Simulation summary

* Sr2Zn4AlGe3 in P-4m2, neutral Sr vacancy, 30-atom cell, from the pure elements: DFT (r2SCAN) formation energy 3.1 eV
* Pt2Pd in I4/mmm, neutral Pd vacancy, 27-atom cell, Pd-rich: DFT (PBEsol) formation energy 1.3 eV
* Mg2Cd2S3Se in Cm, neutral Mg vacancy (next to 3 S and 1 Se), 32-atom cell, from the pure elements: DFT (r2SCAN) formation energy 5.9 eV
* LaNi6Cu6 in C2/m, neutral V(Ni) (10-fold site), pure-element reservoirs, 26-atom supercell: DFT (r2SCAN) formation energy 1.3 eV
* CaRhGe2 in C2/m, neutral Ge vacancy (site 3 of 3), 32-atom cell, from the pure elements: hybrid DFT (HSE06) (remark: doubtful: it includes the strain energy of another functional's geometry) formation energy 1.7 eV
* HfTa7C8 in P2/m, neutral Hf-on-Ta antisite (site 1 of 5), 32-atom cell, from the pure elements: hybrid DFT (HSE06) (remark: doubtful: it includes the strain energy of another functional's geometry) formation energy -0.8 eV
* InGa5As6 in P-4m2, neutral V(Ga) (site 2 of 3), pure-element reservoirs, 24-atom supercell: rev-vdW-DF2 (remark: doubtful: it includes the strain energy of another functional's geometry) formation energy 2.7 eV
* SnGe6Se3Te4 in Cm, neutral V(Ge) (site 4 of 6), pure-element reservoirs, 42-atom supercell: r2SCAN+rVV10 (remark: doubtful: it includes the strain energy of another functional's geometry) formation energy 0.6 eV
* Na2LaTlI6 in R3, neutral V(I) (site 2 of 2), pure-element reservoirs, 30-atom supercell: DFT (PBEsol) formation energy 3.2 eV
* ordered In0.5Al0.5P0.5As0.5 in P1, neutral V(Al) (next to 3 As and 1 P), pure-element reservoirs, 32-atom supercell: DFT (r2SCAN) formation energy 4.6 eV
* Ca2RhPd3Ge4 in P-4m2, neutral Rh(i), pure-element reservoirs, 40-atom supercell: DFT (r2SCAN) formation energy 1.2 eV
* TiTa3Co7Cu in P3m1, neutral V(Co) (next to 6 Co), pure-element reservoirs, 36-atom supercell: DFT (PBEsol) formation energy 2.1 eV
* LaY2Ga6 in P-31m, neutral La(Y), pure-element reservoirs, 27-atom supercell: PET-OMat-S (machine-learned potential) formation energy -0.1 eV
* CsMnBiCl6 in P312, neutral Cl(i), pure-element reservoirs, 27-atom supercell: rSCAN (remark: doubtful: it includes the strain energy of another functional's geometry) formation energy 0.0 eV
* Sr2PdNi3Sn4 in P-4m2, neutral Ni(Sn) (site 3 of 3), pure-element reservoirs, 30-atom supercell: AM05 (remark: doubtful: it includes the strain energy of another functional's geometry) formation energy 2.2 eV
* YPd5Sn in P4/mmm, neutral V(Pd) (12-fold site), pure-element reservoirs, 28-atom supercell: hybrid DFT (HSE06) (remark: doubtful: it includes the strain energy of another functional's geometry) formation energy 2.1 eV
* SnSi6C in P3m1, neutral V(Si) (site 2 of 6), pure-element reservoirs, 32-atom supercell: DFT (r2SCAN) (remark: doubtful) formation energy 3.1 eV
* V2CGe in R3m, neutral v(C), pure-element reservoirs, 28-atom supercell: TM (remark: doubtful: it includes the strain energy of another functional's geometry) formation energy 1.9 eV
* CdZn3SnO6 in R3m, neutral V(O) (next to 1 Zn), pure-element reservoirs, 33-atom supercell: SevenNet-0 (machine-learned potential) formation energy 2.8 eV
* Ga6AlAsSb6 in Imm2, neutral Al(Sb) (site 2 of 3), pure-element reservoirs, 28-atom supercell: MS-PBEl (remark: doubtful: it includes the strain energy of another functional's geometry) formation energy 1.5 eV
* Y8ZnTe4Se3 in R-3m, neutral Te-on-Y antisite (next to 3 Se and 3 Te), 32-atom cell, from the pure elements: PET-MAD-S 1.6 (machine-learned potential) formation energy 1.9 eV
* AgIn4AlSe8 in P-42m, neutral V(Se) (next to 1 Al and 2 In), pure-element reservoirs, 28-atom supercell: MACE-MPA-0 (machine-learned potential) formation energy 2.1 eV
* Hg7Se2Te5 in Cm, neutral Hg(Te) (site 4 of 5), pure-element reservoirs, 42-atom supercell: DFT (PBEsol) (remark: doubtful) formation energy 1.5 eV
* Pt2PdGe in Fmmm, neutral V(Pd), pure-element reservoirs, 32-atom supercell: r2SCAN+SOC formation energy 1.0 eV